Calculated properties

rev-vdW-DF2 gives Cr2OSBr2 [Pmm2] a mean atomic volume of 20 Å³/atom.
r2SCAN gives rhombohedral VZrSiN [R3m] a mean atomic volume of 13 Å³/atom.
PBEsol gives cubic Ni2LaBaS6 [Fm-3m] an E_f of -1.0 eV atom⁻¹.
PET-OMat-S (machine-learned potential) predicts that Cd2HgS2Se [Imm2] (remark: without LO-TO splitting) has a maximum zone-center phonon frequency (no LO-TO splitting) of 262 cm-1.